compound	symmetry	case	theory	result
monoclinic CaClI	C2/m	uniaxial strain ∥ [001]: -1.5%	MGGAC	calculated min. direct gap 5.253 eV
tetragonal Nb2Pt3	I4/mmm	-	PET-OMat-S (machine-learned potential)	elastic tensor component C44 114.0 GPa; Poisson's ratio from the Hill-averaged bulk and shear moduli 0.300; longitudinal wave speed c_L in a polycrystal 4.715 km s⁻¹; polycrystalline transverse sound velocity 2.521 km s⁻¹; Debye temperature Θ_D from the average sound velocity 330.4 K